First-principles data

Cr4SnSe8 [R-3m], neutral Se vacancy (site 2 of 2), 26-atom cell by PBEsol (remark: doubtful: the cells may differ in a second way, such as a distortion that only some of them made, so their differences needn't come from the stated change) => density of states within about 0.4 eV of the Fermi level 0.413 states/eV per atom, spin polarisation near the Fermi level 64.17 %
MoZrHfN3 [P6_3mc, hexagonal], C on the N site (CN) (next to 3 Hf and 3 Mo), 1 of 24 replaced by r2SCAN => density of states within about 0.4 eV of the Fermi level 0.441 states/eV per atom
Cu4LaP3 [P4/mmm, tetragonal] by r2SCAN => density of states within about 0.4 eV of the Fermi level 0.348 states/eV per atom
NiMoGe [Pnma, orthorhombic] by PBEsol => density of states within about 0.4 eV of the Fermi level 0.753 states/eV per atom
Fe3Sr2O3S2 [Pbam, orthorhombic], neutral Sr vacancy (VSr), 40 atoms per supercell by r2SCAN => density of states within about 0.4 eV of the Fermi level 0.305 states/eV per atom, spin polarisation near the Fermi level -51.47 %, net spin moment of the cell 47.58 μB, largest spin moment on one atom 3.574 μB
Hf5Te8 [C2/m, monoclinic] by OFR2 => density of states within about 0.4 eV of the Fermi level 0.488 states/eV per atom
Sn2V4Nb3 [P-3m1, trigonal], neutral Sn-on-Nb antisite (Sn(Nb)) (next to 6 Sn and 8 V), 36 atoms per supercell by r2SCAN (remark: doubtful: a missing or small moment may come from starting with too little spin, or none) => density of states within about 0.4 eV of the Fermi level 0.910 states/eV per atom
Hf14SrSi9 [Cm, monoclinic], near pair by SCAN+rVV10 => density of states within about 0.4 eV of the Fermi level 0.496 states/eV per atom
AlRh5 [Cmmm, orthorhombic], Zn on the Al site (ZnAl), 1 of 6 replaced by PBEsol => density of states within about 0.4 eV of the Fermi level 1.151 states/eV per atom
CuNi3La2As4 [P-4m2, tetragonal] by optB88-vdW => density of states within about 0.4 eV of the Fermi level 0.377 states/eV per atom
In3NiRh2Mg3 [P-62m, hexagonal] by r2SCAN => density of states within about 0.4 eV of the Fermi level 0.432 states/eV per atom
CoNbSi [P4/nmm, tetragonal], Ga on the Si site (GaSi), 1 of 8 replaced by PBEsol => density of states within about 0.4 eV of the Fermi level 0.511 states/eV per atom
Sr5Au2Sn5 [C2/m], neutral Sr-on-Sn antisite (8-fold site), 36-atom cell by r2SCAN (remark: doubtful: a label or description may not fit the structure that was computed) => density of states within about 0.4 eV of the Fermi level 0.449 states/eV per atom
NbTi3Zr2N6 [Pmm2, orthorhombic], neutral Zr vacancy (VZr) (site 2 of 2), 48 atoms per supercell by r2SCAN => density of states within about 0.4 eV of the Fermi level 0.389 states/eV per atom
L21 AlCo2Ta, Ga on the Co site (GaCo), 1 of 16 replaced by PBEsol => density of states within about 0.4 eV of the Fermi level 0.575 states/eV per atom, spin polarisation near the Fermi level -21.13 %, net spin moment of the cell 14.76 μB, largest spin moment on one atom 1.042 μB
Ga3Y7N2 [P2/m, monoclinic], Hg on the Ga site (HgGa) (12-fold site), 1 of 6 replaced by r2SCAN => density of states within about 0.4 eV of the Fermi level 0.409 states/eV per atom
Ir4TaMg3 [P4/mmm, tetragonal], Pt on the Ir site (PtIr), 1 of 16 replaced by HSE06 => density of states within about 0.4 eV of the Fermi level 0.173 states/eV per atom
Hf4BiAsP2 [P-6m2], Ti substituting for Hf (3-fold site), 1 in 16 by r2SCAN+SOC => density of states within about 0.4 eV of the Fermi level 0.270 states/eV per atom
CuZnS2 [P-4m2, tetragonal] by M11-L (remark: doubtful: the average over energy may be far from the value at the Fermi level itself, and can even change the other way) => density of states within about 0.4 eV of the Fermi level 0.582 states/eV per atom
Ga3IrMg3Ge2 [P31m, trigonal], Sb on the Ge site (SbGe), 1 of 6 replaced by r2SCAN => density of states within about 0.4 eV of the Fermi level 0.306 states/eV per atom
SnCuAu2 [R3m, rhombohedral] by r2SCAN => density of states within about 0.4 eV of the Fermi level 0.314 states/eV per atom
Sn2InAu4 [Pbam, orthorhombic] by HSE06 (remark: doubtful) => density of states within about 0.4 eV of the Fermi level 0.268 states/eV per atom
AlAgMo3Nb3 [R3, rhombohedral], neutral Nb-on-Ag antisite (NbAg), 32 atoms per supercell by r2SCAN => density of states within about 0.4 eV of the Fermi level 0.952 states/eV per atom
TiCoAl5 [P4/mmm] by SCAN => density of states within about 0.4 eV of the Fermi level 0.393 states/eV per atom